DFT results

Within r2SCAN+U+rVV10, Bi2CoO3(SO4) (Pbcm, #57) is found to have an enthalpy of formation of -1.52 eV atom⁻¹.
Ag2HgSnTe3S (Cm) was studied in r2SCAN+rVV10, where its enthalpy of formation equals -0.17 eV atom⁻¹.
CeCrOS2 (C2/m, #12) was studied in r²SCAN, where its enthalpy of formation equals -2.25 eV atom⁻¹.
BiAuO2 (P21/m, #11) was studied in r2SCAN+rVV10, where its enthalpy of formation equals -0.84 eV atom⁻¹.
Ag2HgGeTe4 (I-4) was studied in r2SCAN+rVV10, where its enthalpy of formation equals -0.09 eV atom⁻¹.
V4SiSe8 (F-43m, #216) was studied in r²SCAN, where its enthalpy of formation equals -0.85 eV atom⁻¹.
Within r²SCAN, Ba6Zn7F26 (C2/m, #12) is found to have an enthalpy of formation of -3.35 eV atom⁻¹.
Sr4Mn3O8Cl2 (I4/mmm, #139) was studied in r2SCAN+U+rVV10, where its enthalpy of formation equals -2.66 eV atom⁻¹.
Ba4InSbO8 (Cmmm, #65) was studied in r²SCAN, where its enthalpy of formation equals -2.56 eV atom⁻¹.
TlFe2S3 (P21/m) was studied in r²SCAN, where its enthalpy of formation equals -0.59 eV atom⁻¹.
Within r2SCAN+rVV10, CuAlBr4 (P-42c, #112) is found to have an enthalpy of formation of -0.96 eV atom⁻¹.
Within r²SCAN, MgTiRhGa (F-43m) is found to have an enthalpy of formation of -0.56 eV atom⁻¹.